{"formula": "SiOCH, modeled as methylated amorphous SiO₂ with 2.8 Si-CH₃ and 1.4 OH per nm²", "case": "reaction O-H* + Ru(EtCp)2 → O-Ru(EtCp)* + EtCpH (Ru(EtCp)2 = bis(ethylcyclopentadienyl)ruthenium) at a full inhibitor layer of butanoic acid (bound by nPrCOOH + OH* → C4H7O2* + H2O; 0.7 per nm²), at a gas pressure of 10 Pa, in a 1.45 nm² simulation cell", "xc": "transition-state theory on optB88-vdW//r2SCAN+rVV10", "remark": "not checked against measurements; one patch of a glass that a learned potential made; the slab may have a lower form; with estimated vibrations", "log10(net TOF / s⁻¹) at 150 °C, without competing reactions": -21.1, "log10(net TOF / s⁻¹) at 250 °C, without competing reactions": -16.2, "log10(net TOF / s⁻¹) at 350 °C, without competing reactions": -13.0}